Computed values

CuSbSn (F-43m, cubic) / PET-OMAD-S (machine-learned potential) / longitudinal sound speed in the polycrystalline material 3.334 km s⁻¹ / S-wave velocity of the polycrystalline material 1.042 km s⁻¹ / Debye temperature Θ_D from the average sound velocity 125.2 K
LaY2Fe3Si6 (C2/m, monoclinic) / DFT-PBEsol / longitudinal sound speed in the polycrystalline material 6.220 km s⁻¹ / S-wave velocity of the polycrystalline material 3.288 km s⁻¹ / Debye temperature Θ_D from the average sound velocity 429.6 K
Hf3TaNb2Au2 (I4mm, tetragonal) / DFT-PBEsol / longitudinal sound speed in the polycrystalline material 3.956 km s⁻¹ / S-wave velocity of the polycrystalline material 1.852 km s⁻¹ / Debye temperature Θ_D from the average sound velocity 234.5 K
MgYAg2 (Fm-3m, cubic) / PET-OMAD-S (machine-learned potential) / longitudinal sound speed in the polycrystalline material 3.840 km s⁻¹ / S-wave velocity of the polycrystalline material 1.800 km s⁻¹ / Debye temperature Θ_D from the average sound velocity 220.6 K
TiCu4Al (Cmmm, orthorhombic) / DFT-PBEsol / longitudinal sound speed in the polycrystalline material 5.686 km s⁻¹ / S-wave velocity of the polycrystalline material 2.864 km s⁻¹ / Debye temperature Θ_D from the average sound velocity 411.9 K
La2YScO6 (R3) / DFT-PBEsol / longitudinal sound speed in the polycrystalline material 5.839 km s⁻¹ / S-wave velocity of the polycrystalline material 2.891 km s⁻¹ / Debye temperature Θ_D from the average sound velocity 393.2 K
BaY2O4 (Fd-3m) / MACE-MPA-0 (machine-learned potential) / longitudinal sound speed in the polycrystalline material 5.403 km s⁻¹ / S-wave velocity of the polycrystalline material 2.587 km s⁻¹ / Debye temperature Θ_D from the average sound velocity 330.1 K
Hf8TeSeS2 (Imm2, orthorhombic) / DFT-PBEsol / longitudinal sound speed in the polycrystalline material 4.442 km s⁻¹ / S-wave velocity of the polycrystalline material 2.550 km s⁻¹ / Debye temperature Θ_D from the average sound velocity 309.9 K
GaAlB2N4 (Amm2) / DFT-PBEsol / longitudinal sound speed in the polycrystalline material 10.71 km s⁻¹ / S-wave velocity of the polycrystalline material 6.377 km s⁻¹ / Debye temperature Θ_D from the average sound velocity 1042 K
Ti3NbW2Al2 (I4mm) / DFT-PBEsol / longitudinal sound speed in the polycrystalline material 5.459 km s⁻¹ / S-wave velocity of the polycrystalline material 2.856 km s⁻¹ / Debye temperature Θ_D from the average sound velocity 377.8 K
NaCdP (F-43m, cubic) / DFT-PBEsol / longitudinal sound speed in the polycrystalline material 4.578 km s⁻¹ / S-wave velocity of the polycrystalline material 2.631 km s⁻¹ / Debye temperature Θ_D from the average sound velocity 314.4 K
VNb2CN2 (Amm2) / DFT-PBEsol / longitudinal sound speed in the polycrystalline material 8.755 km s⁻¹ / S-wave velocity of the polycrystalline material 5.102 km s⁻¹ / Debye temperature Θ_D from the average sound velocity 779.5 K
Ti4Bi2SbAs5 (Pm) / DFT-PBEsol / longitudinal sound speed in the polycrystalline material 4.807 km s⁻¹ / S-wave velocity of the polycrystalline material 2.714 km s⁻¹ / Debye temperature Θ_D from the average sound velocity 338.3 K
TaNiCu4 (F-43m, cubic) / EAM (force field) / longitudinal sound speed in the polycrystalline material 4.413 km s⁻¹ / S-wave velocity of the polycrystalline material 2.288 km s⁻¹ / Debye temperature Θ_D from the average sound velocity 327.8 K
LiTaRuSi (F-43m, cubic) / PET-MAD-S 1.6+D3(BJ) (machine-learned potential) / longitudinal sound speed in the polycrystalline material 5.635 km s⁻¹ / S-wave velocity of the polycrystalline material 3.008 km s⁻¹ / Debye temperature Θ_D from the average sound velocity 421.3 K
NbV3C4 (Pm-3m, cubic) / GFN1-xTB (tight binding) / longitudinal sound speed in the polycrystalline material 7.481 km s⁻¹ / S-wave velocity of the polycrystalline material 4.056 km s⁻¹ / Debye temperature Θ_D from the average sound velocity 652.4 K
V3CN2 (Amm2) / DFT-PBEsol / longitudinal sound speed in the polycrystalline material 9.373 km s⁻¹ / S-wave velocity of the polycrystalline material 5.238 km s⁻¹ / Debye temperature Θ_D from the average sound velocity 828.1 K
Ag2ScPd2 (C2/m) / DFT-PBEsol / longitudinal sound speed in the polycrystalline material 4.512 km s⁻¹ / S-wave velocity of the polycrystalline material 2.132 km s⁻¹ / Debye temperature Θ_D from the average sound velocity 281.9 K
MnFeNi10 (C2/m, monoclinic) / DFT-PBEsol / longitudinal sound speed in the polycrystalline material 6.361 km s⁻¹ / S-wave velocity of the polycrystalline material 3.477 km s⁻¹ / Debye temperature Θ_D from the average sound velocity 525.6 K
MoGeSi (C2/c, monoclinic) / DFT-PBEsol / longitudinal sound speed in the polycrystalline material 6.517 km s⁻¹ / S-wave velocity of the polycrystalline material 3.618 km s⁻¹ / Debye temperature Θ_D from the average sound velocity 497.1 K
cubic perovskite CsMgCl3 / PET-OMAD-S (machine-learned potential) / longitudinal sound speed in the polycrystalline material 4.289 km s⁻¹ / S-wave velocity of the polycrystalline material 2.501 km s⁻¹ / Debye temperature Θ_D from the average sound velocity 281.0 K
HfTaPd10 (C2/m, monoclinic) / DFT-PBEsol / longitudinal sound speed in the polycrystalline material 4.920 km s⁻¹ / S-wave velocity of the polycrystalline material 2.508 km s⁻¹ / Debye temperature Θ_D from the average sound velocity 339.0 K
TiVGe2Si2 (F222, orthorhombic) / DFT-PBEsol / longitudinal sound speed in the polycrystalline material 7.170 km s⁻¹ / S-wave velocity of the polycrystalline material 4.404 km s⁻¹ / Debye temperature Θ_D from the average sound velocity 601.1 K
InAlGa3PAs4 (Cm, monoclinic) / PET-OMAD-S (machine-learned potential) / longitudinal sound speed in the polycrystalline material 4.756 km s⁻¹ / S-wave velocity of the polycrystalline material 2.655 km s⁻¹ / Debye temperature Θ_D from the average sound velocity 308.4 K
ZrOsIrAl (F-43m, cubic) / PET-OMAD-S (machine-learned potential) / longitudinal sound speed in the polycrystalline material 5.175 km s⁻¹ / S-wave velocity of the polycrystalline material 2.801 km s⁻¹ / Debye temperature Θ_D from the average sound velocity 373.9 K
BaAlIn2Ge (Imm2) / DFT-PBEsol / longitudinal sound speed in the polycrystalline material 3.647 km s⁻¹ / S-wave velocity of the polycrystalline material 1.989 km s⁻¹ / Debye temperature Θ_D from the average sound velocity 222.9 K
Nb6VAl (Pm-3, cubic) / PET-MAD-S 1.6 (machine-learned potential) / longitudinal sound speed in the polycrystalline material 5.101 km s⁻¹ / S-wave velocity of the polycrystalline material 2.336 km s⁻¹ / Debye temperature Θ_D from the average sound velocity 301.7 K
Sr2ZnAl3 (Cm) / DFT-PBEsol / longitudinal sound speed in the polycrystalline material 4.934 km s⁻¹ / S-wave velocity of the polycrystalline material 2.991 km s⁻¹ / Debye temperature Θ_D from the average sound velocity 341.9 K
In4AsBi3 (P-43m, cubic) / hybrid DFT (HSE06) / longitudinal sound speed in the polycrystalline material 3.138 km s⁻¹ / S-wave velocity of the polycrystalline material 1.706 km s⁻¹ / Debye temperature Θ_D from the average sound velocity 172.1 K
pyrite-type PbO2 (Pa-3, cubic) / DFT-PBEsol / longitudinal sound speed in the polycrystalline material 4.743 km s⁻¹ / S-wave velocity of the polycrystalline material 2.410 km s⁻¹ / Debye temperature Θ_D from the average sound velocity 342.3 K
FeIr7 (Fm-3m) / SevenNet-0 (machine-learned potential) (remark: not the ground state) / longitudinal sound speed in the polycrystalline material 4.766 km s⁻¹ / S-wave velocity of the polycrystalline material 1.976 km s⁻¹ / Debye temperature Θ_D from the average sound velocity 274.5 K
Y3AlO (Pm-3m) / MACE-MPA-0 (machine-learned potential) / longitudinal sound speed in the polycrystalline material 5.508 km s⁻¹ / S-wave velocity of the polycrystalline material 3.342 km s⁻¹ / Debye temperature Θ_D from the average sound velocity 395.1 K